Within r²SCAN+rVV10, Mg₂Pb₃S₅ in R3m is found to have a hole mass (harmonic mean over directions) of 0.928 m_e.
Within PBE0@PBE, GaInZn₂MgO₆ in Pm (+1.5% equibiaxial strain in (001)) is found to have a calculated smallest direct gap of 3.384 eV.
Within B1WC, PNO₂F₆ in C2/m (+1% equibiaxial strain in (001)) is found to have a calculated band gap of 5.38 eV.
PtSrGe₃ in I4mm (-1.5% equibiaxial strain in (001)) was studied in PBEsol, where its volume equals 20.0 Å³/atom.
Ba2Sc2O5 in Pbam (at 6 GPa) was studied in PBEsol, where its calculated smallest direct gap equals 2.998 eV.
Within r²SCAN+rVV10, Sr2ZnO2Cl2 in C2/m is found to have a hole mass (harmonic mean over directions) of 2.300 m_e.
Within r²SCAN, CuAgCdGeSe2Te2 in P1 is found to have a volume of 27.4 Å³/atom.
RbMgAgTe2 in Cmme was studied in PBEsol, where its formation energy equals -0.68 eV/atom.